Calculated properties

Compound, Symmetry, System, Theory, Lattice constant a [Å], Lattice constant b [Å], Lattice constant c [Å], Density [g/cm³], Mean distance to the nearest neighbour [Å], Shortest distance from Cl to its first shell of neighbours [Å]
Li5AgCl6, "C2/m, monoclinic", +2% isotropic strain within the (010) plane, LDA, 19.00, 3.508, 6.329, 2.963, 2.513, 2.470